First-principles data

Q: What does PBE give for UAu2Al (space group No. 62)?
A: The calculated density is 13.29 g/cm³, the decomposition energy (negative if stable) is 72 meV atom⁻¹, the E_coh per atom is 4.22 eV atom⁻¹ and the N(EF) is 1.57 per eV per atom.

Task: estimate the r2SCAN linear response, Monte Carlo result for Ba2TcO4 (space group No. 139).
Answer: T_N (linear response) 391 K

Q: What does GW (G0W0@HSE06) give for LiScPb (space group No. 216) (start: HSE06)?
A: The calculated energy gap is 1.15 eV.

Q: What does r2SCAN+U give for Fe2AuF3 (space group No. 119)?
A: The volume per atom is 18.9 Å3/atom.

Task: estimate the the RPA on formation and cohesion (on r2SCAN's orbitals) result for tetragonal BaCN2.
Answer: RPA formation energy -0.84 eV atom⁻¹ and cohesive energy in the random-phase approximation 5.45 eV atom⁻¹
Experiment gives BaCN2 (phase not stated) a formation enthalpy of -63.8 kcal/mol (298 K).

Q: What does r2SCAN give for KPrPdO3 (space group No. 12)?
A: The calculated density is 5.86 g/cm³ and the decomposition energy (negative if stable) is -15 meV atom⁻¹.

Q: What does HSEsol give for Ba2ZnAs2 (space group No. 72)?
A: The formation energy from the elements is -1.13 eV atom⁻¹.

Q: What does r2SCAN give for LiNiPtGe (space group No. 47)?
A: The calculated density is 11.02 g/cm³, the E_coh per atom is 4.41 eV atom⁻¹ and the N(EF) is 0.25 per eV per atom.

Q: What does r2SCAN+U give for Tl2MoF6 (space group No. 139)?
A: The volume per atom is 18.0 Å3/atom.

Q: What does r2SCAN give for Li4Sn (space group No. 166)?
A: The net magnetization is 0.00 Bohr magnetons per atom.

Task: estimate the r2SCAN result for AgPdF3 (space group No. 167).
Answer: formation energy from the elements -1.32 eV atom⁻¹

Q: What does r2SCANh give for Cs2Hf5O11 (space group No. 12)?
A: The calculated energy gap is 5.04 eV.

Q: What does r2SCAN+U+rVV10 give for KMnGeO4 (space group No. 62)?
A: The net magnetization is 0.57 Bohr magnetons per atom.

Q: What does r2SCAN give for GdBiCr2O6 (space group No. 26)?
A: The bulk elastic modulus is 196 GPa.

Q: What does PBEsol give for SmPd6In (space group I4/mmm)?
A: The Hubbard-I promotion energy of an f electron into empty conduction states is 4.8 eV.

Q: What does r2SCAN+rVV10 give for Eu3Pt3Si2P (space group No. 189) (remark: the magnetic order is undecided)?
A: The max. atomic moment is 6.67 μ_B, the magnetic polarization J is 1.26 T, the absolute spin polarisation at the Fermi level is 54 % and the energy change from FM to the most stable non-FM ordering is 0.0 meV per magnetic atom.

Q: What does BEEF-vdW give for Yb2ZrS4 (space group No. 139)?
A: The formation energy from the elements is -1.84 eV atom⁻¹.

Q: What does HSE06 give for KF2 (space group No. 139)?
A: The calculated energy gap is 2.70 eV.

Q: What does r2SCAN+D4 give for PtC2O2I2 (space group Cmce)?
A: The calculated density is 4.31 g/cm³ and the decomposition energy (negative if stable) is 199 meV atom⁻¹.

Task: estimate the r2SCAN+rVV10 result for Be2C (space group No. 225).
Answer: lowest optical phonon frequency at Γ 646 cm^-1 and ω_max(Γ) with LO–TO splitting 958 cm^-1

Task: estimate the r2SCAN result for double perovskite Gd2MgTiO6.
Answer: volume per atom 11.5 Å3/atom

Q: What does r2SCAN give for Rh4Cu2P3 (space group I4/mmm)?
A: The calculated energy gap is 0.00 eV.

Task: estimate the r2SCAN result for K2Ba4W2O11 (space group No. 1).
Answer: formation energy from the elements -2.70 eV atom⁻¹

Q: What does r2SCAN give for MnCrS2 (space group No. 51)?
A: The volume per atom is 16.8 Å3/atom.